Simulation summary

We ran MACE-MPA-0 (machine-learned potential) on Ca<sub>2</sub>Ni<sub>2</sub>O<sub>5</sub> (P4/mmm) and found that its lowest q = 0 optical phonon frequency ν<sub>opt</sub> (minus sign if imaginary) is -76.03 cm-1.
We ran PBEsol on KNp2S6 (Immm) and found that its magnetization M is 0.78 μB per atom.
We ran HSE06 on YPt2Ge2 (P4/nmm) (at 3 GPa) (remark: doubtful: the cell's symmetry or starting geometry may have kept it from a lower structure) and found that its electronic density of states near the Fermi level (within about 0.2 eV) is 0.383 states/eV per atom.
When KTl<sub>2</sub>TaSe<sub>4</sub> (I-42m) is calculated with rVV10, the electron effective mass is 1.06 mₑ.
When Ga3BN3P (Cm) is calculated with BEEF-vdW, the electronic density of states near the Fermi level (within about 0.2 eV) is 0.033 states/eV per atom.
When Ca<sub>2</sub>CoNi<sub>3</sub>P<sub>4</sub> (P-4m2) is calculated with BEEF-vdW, the electronic density of states near the Fermi level (within about 0.2 eV) is 0.591 states/eV per atom, the spin polarisation of the electronic states near the Fermi level is -17.59 % and the largest on-site spin moment is 0.879 μ_B.
When BaSr3S4 (P4/mmm) is calculated with PBEsol (remark: doubtful), the electron effective mass is 0.42 mₑ.
We ran HSE06 on Pb<sub>3</sub>CdSSe<sub>3</sub> (Cm) and found that its mean atomic volume is 27.1 A^3/atom.
When W<sub>9</sub>Nb<sub>2</sub> (C2/m) is calculated with PET-OMAD-S (machine-learned potential), the lowest q = 0 optical phonon frequency ν<sub>opt</sub> (minus sign if imaginary) is 108.7 cm-1.
We ran MACE-MPA-0 (machine-learned potential) on TaNb2WC4 (R3m) (R3m order with 10% unlike pairs) and found that its energy per atom referenced to the R3m-ordered phase with 20% unlike pairs is 8.222 meV atom⁻¹.
We ran rev-vdW-DF2 on C<sub>4</sub>H<sub>8</sub>N<sub>3</sub>O<sub>4</sub>As (P1) (remark: doubtful) and found that its harmonic mean of the directional hole effective masses is 4.989 mₑ.
We ran r²SCAN+D3(BJ) on SnZrBr6 (C2/m) and found that its theoretical band-gap energy is 2.02 eV.
When Ca<sub>3</sub>N<sub>2</sub> (P6<sub>3</sub>/mmc) is calculated with PBEsol, the mean atomic volume is 18.7 A^3/atom.
When LaIr<sub>2</sub>Sn<sub>2</sub> (I4/mmm) is calculated with SevenNet-l3i5 (machine-learned potential) (remark: doubtful: it relaxed to a cell whose proportions differ from the given one's by over 8%), the mean atomic volume is 22.7 A^3/atom.
When Sr<sub>3</sub>Sc<sub>4</sub>O<sub>9</sub> (R3) is calculated with r²SCAN, the formation energy from the elements is -3.56 eV atom⁻¹.
We ran HISS on Sc<sub>2</sub>IrCu (Fm-3m) and found that its mean atomic volume is 16.8 A^3/atom.
When HgSe (P6<sub>3</sub>/mmc) is calculated with RPA@r²SCAN, the formation energy from the elements is -0.09 eV atom⁻¹. When HgSe (sphalerite, F-43m) is measured, the formation enthalpy is -58.6 kJ/mol.
When Mn<sub>2</sub>Co<sub>4</sub>SiGe (P4/mmm) is calculated with PBEsol+SOC, the electronic density of states near the Fermi level (within about 0.2 eV) is 0.308 states/eV per atom, the largest on-site spin moment is 3.061 μ_B and the largest absolute orbital contribution to an atom's magnetic moment is 0.028 μ_B.
When Mg<sub>2</sub>Cd<sub>8</sub>S<sub>6</sub>TeSe<sub>3</sub> (Pm) is calculated with HSE06, the theoretical band-gap energy is 1.71 eV.
When Ca2MgSO6 (Fm-3m) is calculated with HSE06@PBE, the theoretical min. direct gap is 4.916 eV.
When TaMnCoRh (I-4m2) is calculated with PBEsol, the mean atomic volume is 13.0 A^3/atom.
We ran LDA on Ir4In3Sn3 (P2/m) and found that its electronic density of states near the Fermi level (within about 0.2 eV) is 0.394 states/eV per atom.
We ran HSE06 on YSc<sub>7</sub>N<sub>8</sub> (R-3m) and found that its theoretical min. direct gap is 1.900 eV.
When CaPdAl<sub>6</sub> (P4/mmm) is calculated with r²SCAN, the mean atomic volume is 19.3 A^3/atom.